Calculated properties

When ordered ZnS0.8Se0.2 in R3m (3 GPa) is calculated with PBE+D4, the mh* (harmonic average over directions) is 0.402 m₀.
When In2Al3BN6 in Cm is calculated with DFT-PBEsol (remark: doubtful), the mh* (harmonic average over directions) is 0.657 m₀.
We ran DFT (LDA) on Pb2HfZrO6 in P4/mmm (remark: doubtful) and found that its mh* (harmonic average over directions) is 0.714 m₀.
When ordered In0.5Sc0.5N in P3m1 is calculated with DFT-PBE (remark: doubtful), the mh* (harmonic average over directions) is 0.549 m₀.
We ran DFT (LDA) on ScGe2SbSe5 in P3m1 and found that its mh* (harmonic average over directions) is 0.740 m₀.
We ran optB88-vdW on Al3B5N8 in Cm (uniaxially strained by -2% along [100]) and found that its mh* (harmonic average over directions) is 0.772 m₀.
We ran DFT-PBE on Al5NP4 in Imm2 (+0.8% uniaxial strain along [010]) and found that its mh* (harmonic average over directions) is 0.449 m₀, its energy relative to the unstrained structure is 0.514 meV per atom and its σ (uniaxial, tension positive) is 1.141 GPa.
We ran DFT-PBEsol on Bi2FeAlO6 in R-3 (+1% biaxial strain in the (0001) plane) (remark: doubtful) and found that its mh* (harmonic average over directions) is 2.827 m₀.
We ran AM05 on LaCuOSe in P4/nmm (-1.5% biaxial strain in the (110) plane, other dimensions held) and found that its mh* (harmonic average over directions) is 0.553 m₀, its energy relative to the unstrained structure is 4.579 meV per atom and its average of the two in-plane principal stresses (tension taken as positive) is -2.943 GPa. Experimentally, LaCuOSe (P4/nmm) has a hole mass of 1.6 m_e (film, 1.7e+21 carriers per cm³, Mg-doped, degenerate, Drude analysis with Hall data, free-carrier absorption).
When ordered Ga0.5In1.5O3 in R3 is calculated with DFT-PBE (remark: doubtful), the mh* (harmonic average over directions) is 1.732 m₀.
When ditantalum pentoxide (Ta2O5) in Pmmn is calculated with DFT-PBE, the mh* (harmonic average over directions) is 2.294 m₀.
We ran DFT-PBE on YSc6InN8 in C2/m (+1.6% uniaxial strain along [001]) and found that its mh* (harmonic average over directions) is 0.395 m₀, its energy relative to the unstrained structure is 2.456 meV per atom and its σ (uniaxial, tension positive) is 4.074 GPa.
When ordered Zr0.25Hf0.75O2 in C222 is calculated with DFT-PBE (remark: doubtful), the mh* (harmonic average over directions) is 1.116 m₀.
When ScGaN2 in R-3m is calculated with DFT-PBE, the mh* (harmonic average over directions) is 0.662 m₀.
When In2Ga3P2As3 in Imm2 is calculated with DFT (LDA) (remark: doubtful: the gap is so narrow that the bands may be inverted), the mh* (harmonic average over directions) is 0.055 m₀.
When chalcostibite copper antimony disulphide (-0.8% (001) biaxial strain) is calculated with DFT-PBE, the mh* (harmonic average over directions) is 2.145 m₀, the energy relative to the unstrained structure is 0.856 meV per atom and the average of the two in-plane principal stresses (tension taken as positive) is -0.740 GPa.